Computed values

When rhombohedral Ag2Hf3OF12 (R-3m, #166) is calculated with r2SCAN, the energy above hull (E_hull) is 0.0 meV/atom, the atomisation energy per atom is 5.56 eV/atom, the D_calc is 7.33 g/cm^3 and the ΔE_f with SOC is -3.434 eV/atom.
When orthorhombic GdThPd2 (Amm2, #38) is calculated with r2SCAN, the average net Bader charge per Gd atom is 1.49 e, the average net Bader charge per Th atom is 1.56 e and the average net Bader charge per Pd atom is -1.52 e.
We ran r²SCAN shifted to the HSE06 gap on tetragonal BaBe2N2 (I4/mcm, #140) and found that its RI at 589 nm (polarization ⊥ c) is 2.25 and its refractive index along the c axis at 589 nm is 2.37.
When BaRhBiSb (P4/nmm) is calculated with r²SCAN+rVV10, the ε_2 at 0.5 eV excluding the intraband (Drude) term is 27, the ε_2 at 0.75 eV excluding the intraband (Drude) term is 26, the ε_2 at 1 eV excluding the intraband (Drude) term is 9.2, the ε_2 at 1.25 eV excluding the intraband (Drude) term is 5.8, the ε_2 at 1.5 eV excluding the intraband (Drude) term is 8.3 and the ε_2 at 2 eV excluding the intraband (Drude) term is 7.8.
When monoclinic CuTiTe2 (P21/m, #11) is calculated with r2SCAN, the Te 5p orbital occupancy per atom is 4.6 and the Te 5p-band center vs. E_F (occupied states) is -3.36 eV.
We ran r2SCAN on hexagonal RbBa(CO3)F (P-6m2, #187) and found that its formation energy is -2.56 eV/atom.
When K2Ge(OH)6 (R-3) is calculated with r2SCAN, the m_h (∥ ab) is 14 m₀ and the m_h* (∥ c) is 6.1 m₀.
When tetragonal Zr2CoRu (P4/mmm, #123) is calculated with r2SCAN (remark: metallic, and in good metals electrons carry most of the heat), the Pugh's ratio B/G is 2.14, the longitudinal sound velocity v_L is 5.58 km s⁻¹, the transverse acoustic velocity is 2.99 km s⁻¹, the mean sound speed is 3.34 km s⁻¹, the T_Debye is 387 K and the glass limit of κ_lat is 0.97 W/mK.
When trigonal Ba3ScTi2O9 (P-3m1, #164) is calculated with r2SCAN, the DOS(E_F) is 0.34 per eV per atom.
When orthorhombic Ti2FeRu2Rh3B2 (Pbam, #55) is calculated with r2SCAN, the NN Ru–B separation is 2.13 Å, the NN Rh–B separation is 2.16 Å, the NN Ti–B separation is 2.53 Å and the NN Fe–Rh separation is 2.54 Å.
We ran r²SCAN+rVV10 on CsKCd2Sb2 (P-3m1) and found that its ∂E_g/∂p is 124 meV/GPa, its theoretical dE_g/d ln V is -2.52 eV, its theoretical dE_g^dir/d ln V is -2.52 eV and its modulus of hydrostatic compression is 20.3 GPa.
We ran r2SCAN on orthorhombic Fe14CoRu (Cmmm, #65) and found that its V/N is 11.9 Å³ per atom.
We ran r2SCAN on tetragonal Sr2CaMg3 (P4/mmm, #123) (remark: metallic, and in good metals electrons carry most of the heat) and found that its electronic thermal conductivity LσT at 300 K (Wiedemann–Franz) is 44 W/mK, its Pugh's ratio B/G is 1.78, its longitudinal sound velocity v_L is 4.14 km s⁻¹, its transverse acoustic velocity is 2.35 km s⁻¹, its mean sound speed is 2.61 km s⁻¹, its T_Debye is 237 K and its glass limit of κ_lat is 0.46 W/mK.
When monoclinic InAl3N4 (Cm, #8) is calculated with r2SCAN, the average net Bader charge per In atom is 1.54 e, the average net Bader charge per Al atom is 2.48 e and the average net Bader charge per N atom is -2.24 e.
We ran r2SCAN on cubic MgZrAgZn (F-43m, #216) and found that its NN Mg–Ag separation is 2.87 Å, its NN Mg–Zn separation is 2.87 Å and its NN Zr–Ag separation is 2.87 Å.
When tetragonal Ca2MgZn4Si3 (P-4m2, #115) is calculated with r2SCAN, the elastic stiffness C11 is 136 GPa, the elastic stiffness C12 is 36.6 GPa, the elastic stiffness C13 is 33.5 GPa, the elastic stiffness C33 is 156 GPa, the elastic stiffness C44 is 53.4 GPa and the elastic stiffness C66 is 42.9 GPa.